Simulation summary

According to r2SCAN meta-GGA, LiAgBi2Se4 (space group P2/m) has a lattice constant a of 7.057 Å, a lattice constant b of 4.142 Å, a lattice constant c of 7.175 Å, a density of 7.154 g/cm³, a mean distance to the nearest neighbour of 2.883 Å and a β of the conventional cell of 110.1 °.